First-principles data

Na2GeBr2Cl2 (space group Cmmm) by GGA-PBEsol (remark: doubtful: the cell and its end members may not have kept one structure) => alloy formation enthalpy from the Cmmm parent compounds Na2GeBr4 and Na2GeCl4 -10.18 meV/atom
Na2GeBrCl3 (space group Amm2) by PET-OMat-S (machine-learned potential) (remark: doubtful: the cell and its end members may not have kept one structure) => alloy formation enthalpy from the Cmmm parent compounds Na2GeBr4 and Na2GeCl4 -5.221 meV/atom